Computed values

According to r2SCAN meta-GGA, the (210) surface of full-Heusler ScCo2Si has a WF of 3.71 eV.
At the r²SCAN+rVV10 level, the (100) surface of ReTeS in F-43m shows a WF of 4.81 eV.
According to r2SCAN meta-GGA, the (112) surface of NbSi in Cmcm has a WF of 4.14 eV.
At the r2SCAN meta-GGA level, the (01-18) surface of Os2TaAl in P-3m1 shows a WF of 4.82 eV.
According to r2SCAN meta-GGA, the (010) surface of ThCo3 in Cmcm has a WF of 2.29 eV.
According to r2SCAN meta-GGA, the (041) surface of ZrPd2Pt in Cmcm has a WF of 4.54 eV.
According to r2SCAN meta-GGA, the (001) surface of Ra3Fe2ZrTi2Ge2N6 in P4/nmm (spin-paired calculation) has a WF of 1.61 eV.
According to r2SCAN meta-GGA, the (113) surface of MgNi2Pd5 in P4/mmm has a WF of 4.48 eV.
At the r2SCAN meta-GGA level, the (11-22) surface of Ti2Mn3Al in P63/mmc shows a WF of 4.02 eV.
At the r2SCAN meta-GGA level, the (110) surface of CuAu-I-type platinum manganese shows a WF of 4.48 eV.
At the r2SCAN meta-GGA level, the (101) surface of YPtIn in Pnma shows a WF of 4.12 eV.
According to r2SCAN meta-GGA, the (10-10) surface of NiAs-type RhBi in P63/mmc has a WF of 4.37 eV.
According to r2SCAN meta-GGA, the (011) surface of Tc2MnB in Cmcm has a WF of 4.66 eV.
According to r2SCAN meta-GGA, the (103) surface of Nb2V5CrBeB4 in P4/mcc (spin-paired calculation) has a WF of 4.35 eV.
At the r2SCAN meta-GGA level, the (102) surface of Sc2NiCu in P4/mmm (spin-paired calculation) shows a WF of 3.49 eV.
At the r2SCAN meta-GGA level, the (102) surface of Mn2Ir in I4/mmm shows a WF of 4.51 eV.